Computed values

Y3Ge2S3 (I4/mmm) / r2SCAN+rVV10, for the best-conducting or the mean polarisation (remark: above a zero of ε1 at 2.20 eV that is too damped to count) / energy of the lowest-lying plasmon mode for the most conducting or the mean polarization: 17.75 eV